{"compound": "a-InGaZnO4 at a low density of 5.24 g/cm³", "system": "O atom (bonded to 2 In and 1 Zn; 3.14 Å from the defect) at interstitial H (charge -1; as H on metal; nearest metals Zn at 1.6 Å, Zn at 1.7 Å, Ga at 2.7 Å, Zn at 3.1 Å and In at 3.1 Å)", "method": "LAK on r²SCAN geometries", "remark": "such values missed their lab check; a learned potential made the glass; usually not the lowest form at this charge", "¹⁷O quadrupolar coupling constant C_Q [MHz]": 3.99}